Within PBEsol, CaBiAsO6 (space group P312) (+0.5% isotropic strain within the (11-20) plane) is found to have a lowest optical phonon at the zone centre (negative if imaginary) of 103.6 cm⁻¹, a mean electronic relative permittivity of 4.369 and a long-wavelength refractive index (mean over directions) of 2.090.
Within rev-vdW-DF2, K3AuI2 (space group I4/mmm) is found to have a lowest optical phonon at the zone centre (negative if imaginary) of 25.66 cm⁻¹.
Within rVV10, CS14 (space group R-3m) (1.5 GPa) is found to have a lowest optical phonon at the zone centre (negative if imaginary) of 37.33 cm⁻¹.
MgTl2SeSTe2 (space group P1) was studied in PBEsol, where its lowest optical phonon at the zone centre (negative if imaginary) equals 39.76 cm⁻¹.
Rb2SrSnS4 (space group I-42m) was studied in r2SCAN, where its lowest optical phonon at the zone centre (negative if imaginary) equals 56.69 cm⁻¹, its mean electronic relative permittivity equals 4.024, its long-wavelength refractive index (mean over directions) equals 2.006 and its birefringence (extraordinary less ordinary index) equals 0.079.
LaLuScCd3 (space group I4/mmm) (lattice parameters set to LaLuScAg3 values) was studied in PBEsol, where its lowest optical phonon at the zone centre (negative if imaginary) equals 27.71 cm⁻¹.
Within HSE06+D3(BJ), TiPtSe4 (space group P-3m1) is found to have a lowest optical phonon at the zone centre (negative if imaginary) of 41.15 cm⁻¹.
Mg2PbSiSb4 (space group I-4) was studied in PET-MAD-S 1.6+D3(BJ) (machine-learned potential), where its lowest optical phonon at the zone centre (negative if imaginary) equals 41.58 cm⁻¹.
ordered AlP0.25As0.75 (space group Amm2) (2 GPa) was studied in r2SCAN, where its lowest optical phonon at the zone centre (negative if imaginary) equals 77.32 cm⁻¹, its mean lattice thermal conductivity at 300 K equals 62.40 W/(m K) and its mean lattice thermal conductivity at 300 K with a single isotope of each element equals 62.40 W/(m K).
PdNiGe (space group P4/nmm) (-0.75% isotropic strain within the (110) plane) was studied in HSE06, where its lowest optical phonon at the zone centre (negative if imaginary) equals 105.0 cm⁻¹.
Tl3BiSe4 (space group I4/mmm) was studied in LDA, where its lowest optical phonon at the zone centre (negative if imaginary) equals 33.01 cm⁻¹.
Within PBEsol, BiSbV2O8 (space group P2) is found to have a lowest optical phonon at the zone centre (negative if imaginary) of 31.99 cm⁻¹.
Within r2SCAN, GePb5C2 (space group Pmm2) is found to have a lowest optical phonon at the zone centre (negative if imaginary) of 14.90 cm⁻¹.
Within r2SCAN, ordered Mg0.2Hg0.6Zn0.2Te (space group R3m) is found to have a lowest optical phonon at the zone centre (negative if imaginary) of 16.76 cm⁻¹.
Within r2SCAN, Al7P2As2Sb3 (space group I-4m2) is found to have a lowest optical phonon at the zone centre (negative if imaginary) of 50.80 cm⁻¹, a mean lattice thermal conductivity at 300 K of 30.30 W/(m K) and a mean lattice thermal conductivity at 300 K with a single isotope of each element of 30.77 W/(m K).
Within LDA, Hf2WAu (space group P4/mmm) is found to have a lowest optical phonon at the zone centre (negative if imaginary) of 95.75 cm⁻¹.
Within r2SCAN, Cs2KZrOF5 (space group I4mm) is found to have a lowest optical phonon at the zone centre (negative if imaginary) of 24.89 cm⁻¹.
Within PBEsol, NbCoNiAl (space group F-43m) is found to have a lowest optical phonon at the zone centre (negative if imaginary) of 109.9 cm⁻¹.
fluorite-type strontium chloride (space group Fm-3m) (uniaxial [110] strain of -2.4%) was studied in r2SCAN+D3(BJ), where its lowest optical phonon at the zone centre (negative if imaginary) equals 138.5 cm⁻¹.
NiCu2Si (space group I-4m2) was studied in r2SCAN, where its lowest optical phonon at the zone centre (negative if imaginary) equals 146.9 cm⁻¹.
Within PET-OMAD-S (machine-learned potential), ordered In1.5Al0.5P (space group Ibam) is found to have a lowest optical phonon at the zone centre (negative if imaginary) of 28.03 cm⁻¹.
Within r2SCAN, LiRuF6 (space group P312) is found to have a lowest optical phonon at the zone centre (negative if imaginary) of 127.0 cm⁻¹.
Y2AsN (space group P4/mmm) (at 2.5 GPa) was studied in r2SCAN, where its lowest optical phonon at the zone centre (negative if imaginary) equals -180.0 cm⁻¹.
YCuMnGe2 (space group I-4m2) was studied in HISS, where its lowest optical phonon at the zone centre (negative if imaginary) equals 92.22 cm⁻¹.
InYTe2 (space group R3m) was studied in vdW-DF2, where its lowest optical phonon at the zone centre (negative if imaginary) equals 41.70 cm⁻¹.
Within MACE-MPA-0 (machine-learned potential), D022 tantalum trialuminide is found to have a lowest optical phonon at the zone centre (negative if imaginary) of 176.0 cm⁻¹.
Within MACE-MPA-0 (machine-learned potential), Ba3OS2 (space group P-3m1) (uniaxial [1-100] strain of +0.8%) is found to have a lowest optical phonon at the zone centre (negative if imaginary) of 24.01 cm⁻¹.
HfZr2N (space group C2) was studied in MACE-MPA-0 (machine-learned potential), where its lowest optical phonon at the zone centre (negative if imaginary) equals 77.43 cm⁻¹.
Within MACE-MPA-0 (machine-learned potential), Ga2AlBSb4 (space group P3m1) (-2% biaxial strain in the (0001) plane) is found to have a lowest optical phonon at the zone centre (negative if imaginary) of 38.04 cm⁻¹.
Experiment gives Ge2N2O (phase not stated) a refractive index of 1.8 (film, GeO2 layer nitrided by long ammonia anneal). Within PBEsol, Ge2N2O (space group Cmc21) (+2% uniaxial strain along [010]) is found to have a lowest optical phonon at the zone centre (negative if imaginary) of 137.0 cm⁻¹, a mean electronic relative permittivity of 4.159 and a long-wavelength refractive index (mean over directions) of 2.039.
ordered KLi2P0.5Sb0.5 (space group Pmm2) was studied in PET-MAD-S 1.6 (machine-learned potential), where its lowest optical phonon at the zone centre (negative if imaginary) equals 73.93 cm⁻¹.
Within r2SCAN, Zn6S5O (space group Pm) is found to have a lowest optical phonon at the zone centre (negative if imaginary) of 60.46 cm⁻¹.